monoclinic LaAu2GaO4 (C2/m)
functional: optPBE-vdW
formation energy from the elements: -1.7 eV atom⁻¹